First-principles data

At the optB88-vdW level, InSb₄Te₇ in P3̄m1, trigonal shows a DOS near E_F (about ±0.4 eV) of 0.256 states/eV per atom.